First-principles data

Calculations on the reaction O-H* + O-ZnEt* → (O)2Zn* + C2H6 (later ligand exchange; following O-H* + ZnEt2 → O-ZnEt* + C2H6; the grafted Zn is bonded to one O and two OH of the surface) on hydroxylated β-Ga2O3(010), with 5.8 terminal OH and 5.8 bridging OH per nm² (1.37 nm² cell) with r2SCAN+rVV10 (remark: this method missed its lab check on barriers; a higher saddle may lie on the way) yield an energy barrier of 1.25 eV and an Eb,rev referenced to the adsorbed products of 1.66 eV.